DFT results

formula	space group	theory	largest single-site spin moment (m_max) [μ_B]
MnTlOF3	P21, No. 4	r2SCAN	4.110